1. a-In-Zn-O (cation ratio In:Zn = 2:1), In atom (neighbours O at 2.09, 2.12, 2.14 and 2.19 Å; H at 2.35 Å; nearest metal Zn at 3.11 Å; 2.16 Å from the defect) at an O vacancy holding one H (charge 0; as H on metal; the missing O was bonded to 2 In and 1 Zn; nearest metals In at 2.1 Å, In at 2.2 Å, Zn at 2.8 Å, In at 3.5 Å and Zn at 3.7 Å): LAK on r2SCAN geometries (remark: not checked against measurements; a learned potential made the glass; it may ionize in a larger cell; the isotropic part lacks core polarization; this form is never the stable one in HSE06) Fermi contact term for ¹¹⁵In 123 MHz, smallest-magnitude eigenvalue of the In-115 hyperfine matrix 118 MHz, intermediate-magnitude principal value of the ¹¹⁵In hyperfine tensor 118 MHz, ¹¹⁵In hyperfine coupling tensor principal component (largest in magnitude) 134 MHz
2. cubic RuAl [Pm-3m], Pd randomly substituted for Ru, 2.8 defects per 100 lattice sites, i.e. 6% of the Ru sublattice: PBEsol D_calc 8.05 g/cm3, relative volume difference from the pristine crystal with the same number of sites (uncertain by 0.5 percentage points or more) 0.3 %
3. gaseous TeCl(NEt2), name: chloro(diethylamido)tellurium: ωB97X-D3(BJ) energy of zero-point vibrations 3.845 eV
4. a-In-Zn-O (cation ratio In:Zn = 5:1), In atom (neighbours O at 2.07, 2.08, 2.35 and 2.41 Å; H at 1.81 Å; nearest metal In at 3.22 Å; 1.81 Å from the defect) at an O vacancy with one H 2.8 Å away (charge -1; as H on metal; the missing O was bonded to 2 In and 1 Zn; the metals nearest to the vacant site are In at 1.8 Å, Zn at 1.9 Å, In at 2.5 Å, Zn at 2.7 Å and In at 3.6 Å): r²SCAN (remark: such values missed their lab check, which had only other elements; a learned potential made the glass; it may ionize in a larger cell; metals trap two of the electrons, and in HSE06 such forms are almost never as stable as charge +1) QCC C_Q for In-115 341 MHz, quadrupole asymmetry parameter η 0.37
5. tetragonal GeO2, N-for-O substitution, spin state with total moment 1 μB for defect charge +4 and 0 μB for defect charge +3, metastable form of the defect at charge +3: HISS (remark: it has rearranged away from the named sites; the same atoms are lower as another defect; one charge is never the lowest (negative U)) ΔQ (+4/+3) 2.49 amu^½ Å, ΔR_max between charge states +4 and +3 0.22 Å
6. Si4O5N2 on (001) silicon, Si dangling bond (backed by three Si, a model of the Pb1 centre) with As in place of the Si near the interface, 1.1 angstroms inside the silicon from interface 2: HISS (remark: one site in one model; not checked against measurements) passivation reaction energy (negative if exothermic) exchanging atoms with grey As and Si (Fermi level at mid-gap of Si) -1.49 eV
7. a-Ga-Zn-O (cation ratio Ga:Zn = 5:1), O atom (bonded to 2 Ga and 1 Zn; 2.88 Å from the defect) at an O vacancy (charge 0; the missing O was bonded to 3 Ga; nearest metals Ga at 1.5 Å, Ga at 1.7 Å, Ga at 2.9 Å, Ga at 3.0 Å and Zn at 3.5 Å): r²SCAN (remark: such values missed their lab check; a learned potential made the glass) ¹⁷O quadrupolar coupling constant C_Q 5.12 MHz, quadrupole asymmetry parameter η 0.17
8. monoclinic (P21/c) Hf0.5Zr0.5O2 with Sc on 6.25% of the cation sites and W on 3.12% of the cation sites, stress-free, one quasi-random Zr15Hf14Sc2WO64 cell: HSE06 on r2SCAN+rVV10 geometries (remark: not checked against measurements) E_HOMO − E_HOMO(polar Pca2_1 phase), anion-aligned 0.02 eV, conduction band minimum relative to that of the polar Pca21 phase (aligned at the anions) -0.12 eV
9. amorphous Ga-Zn oxide (Ga:Zn = 1:1), O atom (neighbours Ga at 1.85 Å (which has 4 O), Ga at 1.96 Å (5 O), Zn at 2.01 Å (4 O), Ga at 2.18 Å (5 O)), defect-free, quenched sample 5, 1 eV broadening, energy scale calibrated to ZnO's measured peak: r2SCAN with half a core hole (remark: such values missed their lab check; a learned potential made the glass) rising-edge energy at 0.25 Mb in the O K-edge absorption spectrum 532.70 eV, intensity-weighted mean energy of the O K-edge absorption (528–548 eV) 539.21 eV, O K-edge XANES peak energy (peak 1 of 2) 535.3 eV, energy of the 2nd of 2 peaks in the O K-edge XANES 539.7 eV
10. free-standing (001) slab of antipolar orthorhombic (Pbca) Hf0.5Zr0.5O2 with 6 cation layers, 10.0 × 5.2 × 5.1 Å cell setting, Hf/Zr ordered in alternate layers, substitutional NH on 2 O site(s) per 53 Å² of each surface: LDA on r2SCAN+rVV10 geometries (remark: not checked against measurements; sensitive to the arrangement of H) absolute vacuum-level difference between the two surfaces 0.00 eV
11. hexagonal Re [P63/mmc], Be diffusion via vacancies, Re-site substitutional–vacancy pair, vacancy also on the Re site: optB86b-vdW on r2SCAN geometries (remark: the same calculation in r2SCAN missed its lab check on differences between solutes) Ea for diffusion, equilibrium cv 4.67 eV, diffusion activation energy at constant vacancy concentration 1.34 eV
12. CH3CH(ads) → CH3C(ads) + H(ads) on Al-terminated D023-ZrAl3(110): harmonic transition-state theory on RPBE//rev-vdW-DF2 log10 kf(200 °C) in s⁻¹ 0.3, log10 kf(300 °C) in s⁻¹ 2.6, log10 kf(400 °C) in s⁻¹ 4.2, log10 of the site-normalized backward rate constant in s⁻¹ at unit coverages, 300 °C 7.5
13. dimerized Si(100) (2×1) with a single H chemisorbed on every dimer atom, recoil ejection of SiH from the surface, kick 50° from the outward normal at a random open azimuth to the group SiH as a whole, which has 3 Si-Si bonds to the surface and whose Si lies 1.39 Å below the highest atom, 1.18 nm² cell at 0 K, one trajectory after a recoil of 10.14 eV, the departing fragment being the kicked atoms with any ligands that hung on them, less any that have broken away: r2SCAN molecular dynamics fragment magnetic moment from atomic-sphere integration, t = 155.13 fs 0.03 μ_B, fragment magnetic moment from atomic-sphere integration, t = 259.48 fs 0.00 μ_B
14. gaseous Si(iBu)F3, name: trifluoro(isobutyl)silane: binary-encounter-Bethe (BEB) theory on G0W0 levels//ωB97X-D3(BJ) (remark: not checked against measurements) total ionisation cross section σ_ion for 12 eV electrons 0.0120 Å², total ionisation cross section σ_ion for 15 eV electrons 0.867 Å², total ionisation cross section σ_ion for 20 eV electrons 3.91 Å², total ionisation cross section σ_ion for 30 eV electrons 9.44 Å², total ionisation cross section σ_ion for 50 eV electrons 14.6 Å², total ionisation cross section σ_ion for 70 eV electrons 16.2 Å²
15. the aqueous oxidation of the Ge-Ge bond of Ge(OGeH3)3-GeH3 (a cluster model of germanium under its native oxide) by peracetic acid, 3 further explicit waters, etchant at 1 mol/L, multistep oxidation: PBE0-D3(BJ)/SMD//B3LYP-D4 (remark: this method missed its lab check; B3LYP-D4 and ωB97M-V disagree, so the saddle may be misplaced; ωB97M-V's barriers for Ge and SiGe are far above those from measured etch rates) activation free energy at 25 °C (largest rise from the reactants or any earlier minimum) 91.8 kJ mol⁻¹, common logarithm of the transition-state theory (TST) rate per bond per second in 1 molar etchant at 25 °C -3.3
16. cubic MgZn7Se8 [F-43m], Ge-for-Zn substitution, atomically ordered alloy, substitution at the 4b Wyckoff site, 4 neighbouring Se atoms, average site–Se distance 2.47 Å: r2SCAN with HSE06 band edges (remark: such peaks were too low in GaN) Eem (radiative h⁺ capture, initial charge 0) 0.93 eV
17. rhombohedral Pb2ZrTiO6 [R3m], Be-for-Ti substitution: DD-RSH-CAM E(0/2-) - E_VBM 0.80 eV, E_CBM - E(0/2-) 3.61 eV
18. the aqueous cleavage of the Y-O bond of Y(OH)2(H2O)-OSi(OH)3 (a cluster model of a silicate of Y) by F⁻, 3 further explicit waters, etchant at 1 mol/L, a path on which the metal first binds the new group: PBE0-D3(BJ)/SMD//B3LYP-D4 (remark: this method missed its lab check; the metal has fewer neighbors than in many solids, so may react far more easily than its film; the metal may hold too few waters; ωB97M-V's barriers on metals are below measured ones; forms with a further bridge, which can be much lower, were left out) activation free energy at 25 °C (largest rise from the reactants or any earlier minimum) 33.5 kJ mol⁻¹, common logarithm of the transition-state theory (TST) rate per bond per second in 1 molar etchant at 25 °C 6.9
19. tellurobismuthite (Bi2Te3), Mo interstitial, growth conditions chosen to minimise the dopant's formation energy, Mo chemical potential -0.08 eV referenced to the element: r2SCAN+rVV10 with HSE06 band edges (remark: a lower state may be missing; the defect may not keep this charge in a larger cell; not checked against measurements) formation energy at the VBM for charge state +4 0.70 eV
20. an intermediate of the gas-phase ligand exchange Ga(C2H5)2(CH3) + Al(CH3)3 → Ga(C2H5)(CH3)2 + Al(C2H5)(CH3)2, singlet, with both the old and the new bonds: PW6B95-D3(BJ)//ωB97X-D3(BJ) (remark: not checked against measurements) ΔH_298 with respect to the isolated reactants -63.6 kJ mol⁻¹
21. NiSi [Pnma], dissolved Ir, rich limits set by the pure elements or spontaneous vacancies, ignoring other compounds: PBEsol on r2SCAN geometries (remark: the same calculation in r2SCAN missed its lab check; this route is in doubt) Q (V_Si mechanism, equilibrium, Ni-rich, from the most stable site) 3.01 eV, equilibrium activation energy Q for diffusion via Si vacancies in the Si-rich limit, measured from its lowest-energy site 6.55 eV
22. nonpolar orthorhombic Pbcn HfO2 co-doped with 12.5% Gd on the cation sublattice and 6.25% F on the anion sublattice, zero pressure, one Hf28Gd4O60F4 SQS: PBEsol (remark: not checked against measurements) shortest lattice parameter of the pseudocubic cell 5.018 Å, bpc (apc ≤ bpc ≤ cpc) 5.192 Å, largest of the three pseudocubic cell lengths 5.587 Å
23. cubic TiC [Fm-3m], migration of the Pd interstitial: r²SCAN Bader charge of Pd in the lowest-energy configuration -0.58 e, μ(Pd) in the lowest-energy state 0 μ_B, defect relaxation volume in the ground state 21.0 Å^3, shortest Pd–C interatomic distance in the most stable configuration 2.09 Å, shortest Pd–Ti interatomic distance in the most stable configuration 2.36 Å
24. initially bare TiN(111), ending in Ti, then modified (N replaced by 3 Cl: 1.1 per nm²), recoil ejection of Cl from the surface, outermost Cl atom with 3 Cl-Ti bonds to the surface, 5.44 eV recoil along the outward surface normal, 0.93 nm² cell, 0 K, single trajectory: r2SCAN molecular dynamics pull-back force on Cl at 9.78 fs 2.23 eV/Å, pull-back force on Cl at 21.14 fs 2.16 eV/Å, pull-back force on Cl at 34.5 fs 1.69 eV/Å, pull-back force on Cl at 47.62 fs 1.26 eV/Å, pull-back force on Cl at 64.46 fs 0.80 eV/Å, pull-back force on Cl at 86.91 fs 0.35 eV/Å